compound; functional; energy over the unstrained binaries [meV per cation]
Al48N48 doped with sulfur; HSE (32% exact exchange); 0